cubic PdTe2 (palladium ditelluride) (space group Pa-3) | rev-vdW-DF2 | formation energy -0.30 eV/atom [experimental value: PdTe2 (P-3m1): formation enthalpy = -75.75 kJ/mol (298.15 K, solution calorimetry)]
trigonal Ge2SbBiTe5 (space group P3m1) | PBE+SOC (remark: doubtful: it includes the strain energy of another functional's geometry) | formation energy -0.12 eV/atom
monoclinic In3B5As8 (space group Pm) | revTPSS (remark: doubtful: it includes the strain energy of another functional's geometry) | formation energy 0.25 eV/atom
orthorhombic ordered Hf0.5Ti0.5Si (space group Cmmm) | PBEsol | formation energy -0.55 eV/atom